First-principles data

SiO$_2$ with the CFI topology at a temperature of 250 K and a pressure of 1 bar, 10% CF4 in N2, emptied to 0.02 bar
functional: PBE-D4
uptake difference q$_{ads}$ − q$_{des}$: 0.203 mmol/g